First-principles data

r²SCAN gives tetragonal Rh5Ir4 intermetallic (I4/mmm, No. 139) a smallest iridium–iridium separation d_min of 2.66 Å and a smallest rhodium–rhodium separation d_min of 2.69 Å.
r²SCAN gives FeNiPd4 (C2/m) an elastic stiffness constant C46 of 16.9 GPa.
r²SCAN+rVV10 predicts that RaMn2Sb2 (I4/mmm) has a hole eff. mass (ab plane) of 1.8 mₑ and a m*h,∥c of 0.41 mₑ.
r²SCAN+rVV10 gives triclinic C8H5Mn2NO8 (P-1, No. 2) a mean atoms-in-molecules (AIM) charge on N of -1.35 e, a mean atoms-in-molecules (AIM) charge on H of 0.42 e, a mean atoms-in-molecules (AIM) charge on Mn of 1.59 e, a mean atoms-in-molecules (AIM) charge on C of 0.80 e and a mean atoms-in-molecules (AIM) charge on O of -1.29 e.
r²SCAN predicts that Ba3CaMg8 (R3m) has a ρ × λ (worst axis) of 25.0 ×10⁻¹⁶ Ω m².
r²SCAN+U predicts that BiMg2MnO6 (Cmcm) has a density-of-states mass of conduction electrons of 15 mₑ, an electron effective density of states (Nc) at 300 K of 1.5e+21 per cm³, a spacing of the two lowest conduction bands in the spin channel of the CBM of 0.00 eV, a hole effective mass mh* of 4.2 mₑ, a hole density-of-states effective mass of 6.5 mₑ and a valence band effective density of states Nv at 300 K of 4.2e+20 per cm³.
r²SCAN gives Mg4AgGa (C2/m) a mean atomic volume of 19.8 Å³/atom.
r²SCAN predicts that ScNi4B4 (P42/nmc) has a plasma frequency of 3.80 eV, a r.m.s. Fermi speed of 2.88 ×10⁵ m/s, a bulk resistivity × electron mean free path of 11.6 ×10⁻¹⁶ Ω m², a plasma frequency along the direction where it is lowest of 3.62 eV, a largest principal value of ωp of 3.90 eV and a product of resistivity and electron mean free path along the most favourable axis of 11.4 ×10⁻¹⁶ Ω m².
r²SCAN gives orthorhombic V12PtAl3 intermetallic (Pmmm, No. 47) a N_3d(EF) of V in states/(eV·V atom) of 1.24, a N_5d(EF) of Pt in states/(eV·Pt atom) of 0.17 and a N_3p(EF) of Al in states/(eV·Al atom) of 0.24.
r²SCAN predicts that tetragonal Y4Mg3Cu intermetallic (P4/mmm, No. 123) has a DOS at EF of 0.73 per eV per atom.
r²SCAN+rVV10 shifted to the HSE06 gap gives trigonal ordered CsGdSe0.5S1.5 (P3m1, No. 156) a calculated energy difference ΔE (absorption onset minus band gap) of 0.56 eV, a direct-transition absorption onset at α = 10 × 10⁴ cm⁻¹ of 3.55 eV, an absorption coefficient at 589 nm from direct transitions of 0.00 per μm and an ideal solar conversion efficiency of a 0.5 micron thick PV cell without phonon-assisted absorption of 2.8 %.
r²SCAN gives CaLaAu10 (Pmmm) a formation energy from the elements of -0.46 eV/atom.